Simulation summary

| Formula | Case | Theory | Remark | Result |
|---|---|---|---|---|
| model SiOCH: methylated a-SiO₂, 2.8 Si-CH₃ nm⁻², 1.4 OH nm⁻² | reaction O-H* + Mn(iPr-amd)2 → O-Mn(iPr-amd)* + HiPr-amd (Mn(iPr-amd)2 = bis(N,N'-diisopropylacetamidinato)manganese) at a full inhibitor layer of (dimethylamino)trimethylsilane (bound by SiMe3(NMe2) + H* → SiC3H9* + C2H7N; 0.7 per nm²), 1.45 nm² slab cell, gas phase at 10 Pa | transition-state theory on rev-vdW-DF2//r²SCAN+rVV10 | not checked against measurements; from a constrained structure, not a true saddle; one patch of a glass that a learned potential made; the slab may have a lower form; with estimated vibrations | Arrhenius activation energy of the reaction from the adsorbed state (250 °C) 0.38 eV; log10 of the rate constant of the reaction from the adsorbed state in s⁻¹ (250 °C) 5.6; log10 of the reverse rate constant in s⁻¹ (250 °C) 3.3; log10 of the forward rate per site in s⁻¹, ignoring the reverse reaction (250 °C) -2.6 |
| clean (100) surface of TiN | reaction [C4H9S]* + RuCpEt(CO)2 → [C4H9S]Ru(C5H5)Et(CO)* + CO (RuCpEt(CO)2 = dicarbonyl(cyclopentadienyl)(ethyl)ruthenium) at a full inhibitor layer of butanethiol (bound by BuSH → C4H9S* + ½ H2; 5.6 per nm²), less one molecule per cell,, 1.78 nm² surface unit cell | r²SCAN+rVV10 | not checked against measurements; a higher saddle may lie on the way; from a constrained structure, not a true saddle; the reference layer relaxed to a lower form | transition-state energy (relative to the separated reactants) 2.85 eV |
| clean (110) facet of W | reaction HfCpCl3 → Hf(C5H5)Cl2* + Cl* (HfCpCl3 = trichloro(cyclopentadienyl)hafnium) at a full inhibitor layer of aniline (bound by aniline → C6H6N* + ½ H2; 2.7 per nm²), 1.48 nm² surface unit cell | optB88-vdW//r²SCAN+rVV10 | not checked against measurements | reaction energy (from the separated reactants to the adsorbed products) -0.72 eV |
| clean (0001) facet of Ru | reaction Ru(EtCp)2 → C14H17Ru* + H* (by C-H scission; Ru(EtCp)2 = bis(ethylcyclopentadienyl)ruthenium) at a full inhibitor layer of (dimethylamino)dimethyl(3,3,3-trifluoropropyl)silane (bound by SiMe2(C2H4CF3)(NMe2) → SiC7H15NF3* + ½ H2; 1.9 per nm²), less one molecule per cell,, 1.57 nm² surface unit cell | r²SCAN+rVV10 | not checked against measurements; an unconfirmed saddle | transition-state energy (relative to the separated reactants) -1.12 eV; activation barrier (from the adsorbed state) 0.62 eV; shift of the transition-state energy by the inhibitor (inhibited less uninhibited surface, each at its best site) 1.17 eV |